compound & case & theory & remark & transition level above valence band of Si (+1/0) [eV] \\
\hline
Si dangling bond (backed by two Si and one O) near the interface of SiO2 on Si(001) under 1.5% biaxial tension & depth in Si = 0.8 Å, relative to interface 2 & r²SCAN & one site in one model; the same calculation in HSE06 failed its lab check & 0.17 \\